Simulation summary

formula	system	method	average Born effective charge of Lu [e]	average Born effective charge of Zr [e]	average Born effective charge of O [e]
polar o-ZrO2 with 6.25% of the cations replaced by Lu and 1.56% of the O sites left vacant as compensation	(111) film at -2% biaxial strain, one quasi-random Zr30Lu2O63 cell	r2SCAN+rVV10	3.88	5.34	-2.67